Simulation summary

PET-OMAD-S (machine-learned potential) predicts that Pt (space group Fm-3m, no. 225) (+2.4% biaxial strain in the (111) plane, other dimensions held) has an energy relative to the unstrained cell of 27.52 meV/atom and a mean in-plane stress, positive in tension of 11.65 GPa.
MACE-MPA-0 (machine-learned potential) gives Co6ZrSiGe5 (space group P6mm) (-3% biaxial strain in the (0001) plane) an energy relative to the unstrained cell of 31.22 meV/atom and a mean in-plane stress, positive in tension of -13.71 GPa.